Computed values

compound, system, theory, remark, ground-state partial charge on N from Bader analysis [e], Bader charge of N with the core hole (hole charge included) [e]
clean GaN(10-10), "surface N atom (bonded to 3 Ga, and to Al of the adsorbate; 0.1 Å above the adsorbate-free surface's top heavy atom) beside intact adsorbed AlEt3, surface coverage 1.01 nm⁻²", r2SCAN on r2SCAN+rVV10 geometries, "at best metastable, as a reacted form is lower", -1.78, -1.45